First-principles data

Formula, Space group, System, Functional, Result
tetragonal SrRh2Sn2, P4/nmm, "Rh_{Sn} (q = 0) defect (4-fold site), calculated in a cell of 30 atoms", DFT (r2SCAN), mean outward shift of the defect site's first shell of neighbours -0.026 Å; largest shift of a host atom 0.120 Å
orthorhombic YCu3Al2, Cmmm, "Y_{Cu} (q = 0) defect (12-fold site), 36-atom host supercell, chemical potentials taken from the elemental phases", PET-OMAD-S (machine-learned potential), formation energy 2.21 eV